Simulation summary

[harmonic transition-state theory on optB88-vdW//rev-vdW-DF2] SiO(a) → O(a) + Si(a) dissociation step on the Mo(110) facet (remark: the same calculation in rev-vdW-DF2 missed its lab check on barriers): log10 of the forward rate constant in s⁻¹ (200 °C) = 11.9, log10 of the forward rate constant in s⁻¹ (300 °C) = 12.1, log10 of the forward rate constant in s⁻¹ (400 °C) = 12.2, log10 of the backward rate constant in s⁻¹ (300 °C, per site at unit coverages) = 4.1, log10 of the reaction probability per collision from the gas (300 °C) = 0.0
[harmonic transition-state theory on optB88-vdW//rev-vdW-DF2] surface reaction SiClCH3* → SiCH3* + Cl* on the Ni-terminated δ-Ni2Si(100) surface (axes b < a < c) (remark: the same calculation in rev-vdW-DF2 missed its lab check on barriers): log10 of the forward rate constant in s⁻¹ (200 °C) = 12.2, log10 of the forward rate constant in s⁻¹ (300 °C) = 12.3, log10 of the forward rate constant in s⁻¹ (400 °C) = 12.3, log10 of the backward rate constant in s⁻¹ (300 °C, per site at unit coverages) = 10.9
[harmonic transition-state theory on RPBE//rev-vdW-DF2] the reaction Cu(CH3C(O)CHC(CH2)O)* → Cu* + CH3C(O)CHC(CH2)O* on Cu(111): log10 of the forward rate constant in s⁻¹ (200 °C) = 5.7, log10 of the forward rate constant in s⁻¹ (300 °C) = 7.0, log10 of the forward rate constant in s⁻¹ (400 °C) = 7.8, log10 of the backward rate constant in s⁻¹ (300 °C, per site at unit coverages) = 11.8
[harmonic transition-state theory on RPBE//rev-vdW-DF2] elementary step *N2H4 → *NH2NH + *H on Ir(111) in the presence of 1.9 adsorbed MeCp per nm², slab cell with a surface area of 1.61 nm²: log10 of the forward rate constant in s⁻¹ (200 °C) = 4.8, log10 of the forward rate constant in s⁻¹ (300 °C) = 6.0, log10 of the forward rate constant in s⁻¹ (400 °C) = 6.9, log10 of the backward rate constant in s⁻¹ (300 °C, per site at unit coverages) = 6.9
[harmonic transition-state theory on r2SCAN+rVV10//rev-vdW-DF2] CNC(CH3)NC* + O* → CNC(CH2)NC* + OH* step on the (111) surface of Rh (remark: the same calculation in rev-vdW-DF2 missed its lab check on barriers; the slab's lower magnetic state isn't used): log10 of the forward rate constant in s⁻¹ (200 °C, per site at unit coverages) = -2.9, log10 of the forward rate constant in s⁻¹ (300 °C, per site at unit coverages) = -0.2, log10 of the forward rate constant in s⁻¹ (400 °C, per site at unit coverages) = 1.6, log10 of the backward rate constant in s⁻¹ (300 °C, per site at unit coverages) = 8.6
[harmonic transition-state theory on rev-vdW-DF2] the reaction acac* → CH3C(O)CC(CH3)O* + H* on Al-terminated RuAl(100), acac: acetylacetonate (remark: this method missed its lab check on barriers): log10 of the forward rate constant in s⁻¹ (200 °C) = 5.5, log10 of the forward rate constant in s⁻¹ (300 °C) = 7.1, log10 of the forward rate constant in s⁻¹ (400 °C) = 8.2, log10 of the backward rate constant in s⁻¹ (300 °C, per site at unit coverages) = 5.3
[harmonic transition-state theory on RPBE//rev-vdW-DF2] dissociation of adsorbed SiClF3 into adsorbed SiF3 and an adsorbed Cl atom on Si-terminated IrSi(011) (axes b < a < c) (remark: the reactant is unbound in this method, so this means little): log10 of the forward rate constant in s⁻¹ (200 °C) = 2.7, log10 of the forward rate constant in s⁻¹ (300 °C) = 4.3, log10 of the forward rate constant in s⁻¹ (400 °C) = 5.4
[harmonic transition-state theory on optB88-vdW//rev-vdW-DF2] reaction CoCp(CO)* → Co(Cp)* + CO* on Co/Si-terminated CoSi(100) (remark: the same calculation in rev-vdW-DF2 missed its lab check on barriers): log10 of the forward rate constant in s⁻¹ (200 °C) = 10.7, log10 of the forward rate constant in s⁻¹ (300 °C) = 11.0, log10 of the forward rate constant in s⁻¹ (400 °C) = 11.2, log10 of the backward rate constant in s⁻¹ (300 °C, per site at unit coverages) = 4.6